DFT results

[RPBE//rev-vdW-DF2] Si2Cl6 adsorbed on (100)-oriented CoSi with Co/Si termination after predeposition of 13.7 Si atoms/nm², surface cell area 1.17 nm² (remark: the same calculation in rev-vdW-DF2 missed its lab check on clean surfaces): adsorption energy (negative if bound) = 0.42 eV
[DD-r2SCAN] MgO (magnesium oxide) (space group Fm-3m, #225), Os_Mg, M_tot = 2 μ_B at q = +2, M_tot = 1 μ_B at q = +1 (remark: such values missed their lab check): relaxation energy (charge +2, from the geometry of charge +1) = 1.24 eV, Huang Rhys factor (charge +2, from the geometry of charge +1) = 15, effective phonon energy (charge +2, along the +2/+1 configuration coordinate) = 80 meV, relaxation energy (charge +1, from the geometry of charge +2) = 1.25 eV, Huang Rhys factor (charge +1, from the geometry of charge +2) = 15, effective phonon energy (charge +1, along the +2/+1 configuration coordinate) = 78 meV
[PBEsol] ZrO2:Be (Pca2₁, 3.12% cation-site substitution, 1.56% of O sites vacant for charge balance), (001) film, +2% biaxial strain, one Zr31BeO63 SQS, lowest-barrier unconstrained switching path found, 32 f.u. (remark: not checked against measurements; the path passes a structure below both polar states; the saddle is unconfirmed): switching barrier = 9.0 meV per formula unit
[r2SCAN with HSE06 band edges] zinc-blende ZnS (space group F-43m), Sn on Zn's site: zero phonon line (hole capture at charge 0) = 1.85 eV, relaxation energy (hole capture at charge 0) = 0.65 eV, mean phonon energy (hole capture at charge 0) = 28 meV, lower bound on the Huang Rhys factor (hole capture at charge 0) = 22.8, classical barrier to nonradiative capture (hole capture at charge 0) = 0.56 eV, emission width at 300 K (hole capture at charge 0) = 0.45 eV
[r2SCAN+rVV10 on rescaled PBEsol geometries] Cu (space group Fm-3m), solute Zn on the (111) surface, unreconstructed, with the B step (close-packed, with a triangular microfacet), on the vicinal (332) surface with terraces 11.7 Å wide, one Zn per 7.6 Å of step, relative to Zn in place of a top-layer Cu atom in the terrace's middle (remark: not checked against measurements; sensitive to the k-mesh): site energy (in place of a step-edge Cu atom) = -0.08 eV, site energy (in place of a top-layer Cu atom at the step's foot) = 0.18 eV, site energy (attached to the step as an adatom, with the extra Cu atom at the bulk's energy) = 0.20 eV, site energy (as an adatom on the terrace, with the extra Cu atom at the bulk's energy) = 0.72 eV
[optB86b-vdW on r2SCAN geometries] MoP (molybdenum phosphide) (space group P-6m2, #187), vacancy-mediated Rh diffusion, on the P sublattice, in a pair with one P vacancy (remark: the same calculation in r2SCAN missed its lab check; an upper bound): activation energy of diffusion at a fixed vacancy concentration = 1.53 eV
[DD-r2SCAN] 4H-SiC, Mg_Si–Va_Si complex, both defects at cubic (k) sites of the Si sublattice, net magnetic moment 0 μB at q = 0 and 1 μB at q = -1, not the lowest-energy form but a metastable one at q = -1 (remark: the same atoms are lower as another defect; the spin is unsure; may be a broken-symmetry spin state): transition level above valence band (0/-1) = 1.84 eV, transition level below conduction band (0/-1) = 1.66 eV
[rev-vdW-DF2//r2SCAN+rVV10] amorphous Si3N4 with 4.3 NH2 and 4.3 NH per nm², reaction NH2* + H2S → SH* + NH3 (surface group's replacement), 1.16 nm² supercell (remark: not checked against measurements; a higher saddle may lie on the way; its edge-sharing tetrahedra may be unusually reactive; one patch of a glass that a learned potential made; the by-product is still bonded): reverse barrier (from the adsorbed products) = 0.19 eV
[r²SCAN] amorphous In-Ga-Zn oxide (In:Ga:Zn = 3:1:1), In atom (bonded to 6 O; 2.70 Å from the defect) at interstitial H (charge -1; as a hydroxyl; nearest metals In at 2.7 Å, In at 2.7 Å, In at 2.7 Å, In at 2.8 Å and Ga at 3.1 Å) (remark: such values missed their lab check, which had only other elements; a learned potential made the glass; metals trap two of the electrons, and in HSE06 such forms are almost never as stable as charge +1; includes a lasting rearrangement of the glass): quadrupole coupling C_Q of ¹¹⁵In = 139 MHz, field-gradient asymmetry η = 0.30
[PBEsol ΔSCF on r2SCAN+rVV10 geometries] hydroxylated wurtzite ZnO(0001), with 5.6 bridging OH per nm², surface O atom (bonded to H and 2 Zn; 0.1 Å above the adsorbate-free surface's top heavy atom; one of 2 alike) beside the adsorbed product of the step O-H* + Hf(NMe2)4 → O-Hf(NMe2)3* + HNMe2, coverage 0.92 per nm² (remark: its lab check passed, but had no case like this; the slab has an unscreened polarization field; the slab's own field lowers the top's lines by roughly 0.2 eV against the substrate's; the product may have lower forms): core-level O 1s binding energy (from the vacuum level of the adsorbate-free surface, calibrated to one measured line) = 534.15 eV, core-level O 1s binding-energy shift (relative to the substrate's own line) = 0.63 eV
[r2SCAN+rVV10] Pd_6 on clean rutile TiO2(110), lowest-energy flat-lying configuration (remark: depends on the slab's thickness): shortest Pd-Pd distance within the cluster = 2.50 Å, shortest distance to a surface O atom = 2.16 Å, net Bader charge on the cluster = 0.69 e, net Hirshfeld spin moment on the cluster = 0.0 μB, adhesion energy against the free cluster frozen in this shape (positive if bound) = 6.77 eV
[LAK with a full core hole on r2SCAN geometries] amorphous-phase InGaZnO4, O atom (neighbours Ga at 1.86 Å (which has 4 O), In at 2.06 Å (5 O), In at 2.21 Å (6 O)), quenched structure 8 without defects, reorganized into a lower-energy form, spectrum broadened by 1 eV, energy scale aligned using the measured ZnO peak (remark: such values missed their lab check; a learned potential made the glass): onset of the O K-edge absorption (where the cross-section reaches 0.25 Mb) = 531.32 eV, centroid of the O K-edge absorption (over 528 to 548 eV) = 538.62 eV, peak energy of the O K-edge absorption (1st of 3 peaks) = 532.9 eV, peak energy of the O K-edge absorption (2nd of 3 peaks) = 537.9 eV, peak energy of the O K-edge absorption (3rd of 3 peaks) = 545.5 eV